Calculated properties

We ran r²SCAN on GeSi6N4 in P21 and found that its volume is 14.4 Å³/atom.
We ran r²SCAN on NiPd4Pt2 in I4/mmm and found that its volume is 14.5 Å³/atom.
When Li4MgZn11In20Te8Se36 in C2 is calculated with r2SCAN+rVV10, the volume is 27.9 Å³/atom.
We ran r²SCAN on CaHf15O31 in P1 and found that its volume is 12.0 Å³/atom.